- ordered Zr0.5Ti0.5C (R-3m, #166): PET-OMAD-S (machine-learned potential) relative energy vs. the C2/m polymorph -14.16 meV atom⁻¹
- CoGe (P63/mmc, #194): DFT (PBE) (remark: doubtful: it includes the strain energy of another functional's geometry) relative energy vs. the C2/m polymorph 51.83 meV atom⁻¹
- AlTaO4 (I41md, #109): DFT-LDA (remark: doubtful: it includes the strain energy of another functional's geometry) relative energy vs. the C2/m polymorph 10.88 meV atom⁻¹
- ZnSiO3 ilmenite: rigid-ion Morse (force field) relative energy vs. the C2/m polymorph -30.39 meV atom⁻¹
- ordered Zr0.5Ti0.5N (R-3m, #166): PET-OMAD-S (machine-learned potential) relative energy vs. the C2/m polymorph -14.88 meV atom⁻¹
- LuInO3 (P63/mmc, #194): PBE+D3 relative energy vs. the C2/m polymorph -19.68 meV atom⁻¹
- ordered Mg0.5Zn0.5O (P3m1, #156): PET-OMAD-S (machine-learned potential) relative energy vs. the C2/m polymorph 5.76 meV atom⁻¹
- wurtzite SiGe (P63mc): optB88-vdW (remark: doubtful: it includes the strain energy of another functional's geometry) relative energy vs. the C2/m polymorph 26.40 meV atom⁻¹
- TiO2 (Pnma, #62): Buckingham (force field) (remark: doubtful: it relaxed to a cell whose proportions differ from the given one's by over 8%) relative energy vs. the C2/m polymorph 189.7 meV atom⁻¹
- MoAs2 (Pa-3): LAK (remark: doubtful: it includes the strain energy of another functional's geometry) relative energy vs. the C2/m polymorph 388.1 meV atom⁻¹
- Bi2Pd (I4/mmm): DFT-LDA (remark: doubtful: it includes the strain energy of another functional's geometry) relative energy vs. the C2/m polymorph 43.44 meV atom⁻¹
- LiCuO2 (P3m1, #156): DFT (PBE) (remark: doubtful: it includes the strain energy of another functional's geometry) relative energy vs. the C2/m polymorph 147.3 meV atom⁻¹